Calculated properties

Na3TeF in Pm-3m, -2.4% biaxial strain in the (001) plane by HSE12+SOC -> V/N 19.8 Å³ per atom
indium oxyfluoride in P21/c, using the ScOF cell parameters by PBEsol (remark: doubtful) -> mean high-frequency relative permittivity 3.762, n_avg (long-wavelength limit, mean over directions) 1.940